DFT results

| Compound | System | Functional | Remark | Bond dissociation energy (BDE) at 0 K [eV] |
|---|---|---|---|---|
| the gas-phase dissociation SnCl3(NEtMe) → SnCl2(NEtMe) + Cl | - | r²SCAN-D4//ωB97X-D3(BJ) | not checked against measurements | 3.11 |
| gas-phase dissociation ZrCl3(NHtBu) → ZrCl2(NHtBu) + Cl | - | PBE0-D3(BJ)//ωB97X-D3(BJ) | not checked against measurements | 4.98 |
| cleavage of the Ta(NH2)2–O bond in gas-phase TaO(NH2)2 | - | r²SCAN-D4//ωB97X-D3(BJ) | not checked against measurements | 8.50 |
| gas-phase dissociation La(vinyl)Cl2 → LaCl2 + C2H3 | - | ωB97M-V//ωB97X-D3(BJ) | not checked against measurements | 3.55 |
| gas-phase dissociation CrO2H(OiPr) → CrO2H + OiPr | - | PBE0-D3(BJ)//ωB97X-D3(BJ) | not checked against measurements; the double hybrid and the other functionals disagree | 3.53 |
| unimolecular gas-phase decomposition of GaH3(NH3) to GaH3 + NH3 | - | r²SCAN-D4//ωB97X-D3(BJ) | not checked against measurements | 0.89 |
| gas-phase dissociation MoO2(Me-amd)2 → MoO(Me-amd)2 + O | Me-amd: N,N'-dimethylacetamidinato | PBE0-D3(BJ)//ωB97X-D3(BJ) | not checked against measurements | 4.92 |
| the gas-phase dissociation CBrI → CBr + I | - | PBE0-D3(BJ)//ωB97X-D3(BJ) | not checked against measurements | 2.09 |
| gas-phase dissociation AlCl3(SMe2) → AlCl3 + Me2S | - | CCSD(T)//ωB97X-D3(BJ) | not checked against measurements | 1.24 |
| gas-phase diatomic BaH dissociating to Ba + H | - | PBE0-D3(BJ)//ωB97X-D3(BJ) | not checked against measurements | 2.13 |
| cleavage of the PtCl–O bond in gas-phase PtOCl | - | ωB97M-V//ωB97X-D3(BJ) | not checked against measurements; unsure, as CCSD(T) disagrees; a ground state's spin is unsure; spin-contaminated | 3.60 |
| the gas-phase dissociation AlMe(OtBu) → AlMe + OtBu | - | B2GP-PLYP-D3(BJ)//ωB97X-D3(BJ) | not checked against measurements | 3.54 |
| the gas-phase dissociation Ta(CF3)Cl4 → Ta(CF3)Cl3 + Cl | - | r²SCAN-D4//ωB97X-D3(BJ) | not checked against measurements | 3.89 |
| cleavage of the SnH2(NH2)–H bond in gas-phase SnH3(NH2) | - | ωB97M-V//ωB97X-D3(BJ) | not checked against measurements | 3.08 |
| the gas-phase dissociation GeMe2Br2 → GeMeBr2 + CH3 | - | r²SCAN-D4//ωB97X-D3(BJ) | not checked against measurements | 3.00 |
| cleavage of the BCl(OSiH3)–Cl bond in gas-phase BCl2(OSiH3) | - | PBE0-D3(BJ)//ωB97X-D3(BJ) | not checked against measurements | 5.06 |